Calculated properties

When the reaction Ge2H6(g) → GeH3* + GeH3* (dissociative adsorption) at the two atoms of one dimer (bare Ge and bare Ge) on otherwise H-terminated Ge(001)-(2×1) (A = 2.56 nm² per surface cell) is calculated with rev-vdW-DF2//r²SCAN+rVV10 (remark: not checked against measurements; other bonds change too; the product isn't quite the equation's), the reaction energy (from the separated reactants to the product) is -0.41 eV.

When an ordered monolayer of the carboxylic acid C9H18O2 (R-COOH → RCOO* + ½ H2, R = octyl) on bare Ag(111) (3.97 molecules per nm², 2 per cell) is calculated with rev-vdW-DF2, the number of gauche bonds in the tails is 0 per cell, the mean number of bonds to the surface is 3 per molecule and the mean bond length from the molecule's O to the surface's Ag is 2.38 Å.

We ran rev-vdW-DF2//r²SCAN+rVV10 on the etch step (*Si)2(*SiH)SiF + HF(g) → (*Si)(*SiH)SiF2 + *SiH (HF breaking the Si-Si back bond; biaxially strained by -2%) on Si(100)(2×1) with two H atoms per dimer (one on each Si) (simulation cell of 1.14 nm²) (remark: not checked against measurements) and found that its adsorption energy before reaction (negative if bound) is -0.34 eV and its reaction energy (from the separated reactants to the product) is -0.67 eV.

When solid C6H18SSi2 (SMILES C[Si](C)(C)S[Si](C)(C)C) (crystal of discrete molecules packed in C2/c, 2 f.u. in the primitive cell) is calculated with rev-vdW-DF2 (remark: this method missed its lab check on differences between like compounds; probably too high, as the crystal has no thermal expansion or disorder), the sublimation entropy at 298 K and 1 bar is 201 J/(mol K).